First-principles data

According to r2SCAN+rVV10, the (100) surface of CuAu-I ordered InGaAs2 (space group P-4m2) has a surface energy of 0.75 J/m².